When GaFrTe₂ (P6₃/mmc, no. 194) is calculated with DFT-r2SCAN, the calculated band gap is 0.16 eV.
We ran DFT-HSE06 on AcBr₂I (Cmcm, no. 63) (uniaxial strain ε = +1% along [010]) and found that its calculated band gap is 3.82 eV.
We ran DFT-HSE06 on RbCsMgBrCl3 (I4mm) (+3% biaxial strain in the (001) plane, other dimensions held) and found that its calculated band gap is 5.55 eV.
When Pd₃La₄O₈ (I4/mmm, no. 139) (+0.8% biaxial strain parallel to (001)) is calculated with DFT-HSE06, the calculated band gap is 0.00 eV.
When InAu₅F₈ (I-4, no. 82) (in the unit cell of Ag₅InF₈) is calculated with HISS (remark: doubtful), the calculated band gap is 0.52 eV.
We ran PBEsol+D3 on Cd₃HgSeTe₃ (P3m1, no. 156) (remark: doubtful: the gap is so narrow that the bands may be crossed or inverted) and found that its calculated band gap is 0.08 eV.
When Ca9Te2Se (C2/m) is calculated with DFT-HSE06, the calculated band gap is 0.00 eV.
We ran DFT-HSE06 on ZrLuPSe (R3m, no. 160) and found that its calculated band gap is 0.00 eV.
We ran DFT (LDA) on Sc₆As₂PSe₃ (C2/m, no. 12) (uniaxial strain ε = +2.4% along [100]) and found that its calculated band gap is 0.00 eV.
When ScLuTe₂BrCl (Pmm2, no. 25) is calculated with HISS, the calculated band gap is 1.63 eV.
When HgMg3S2Se2 (Pmm2) is calculated with GW (G0W0@r²SCAN), the calculated band gap is 2.68 eV.
We ran mBEEF on ScLaSe₃ (Pnma, no. 62) and found that its calculated band gap is 1.82 eV.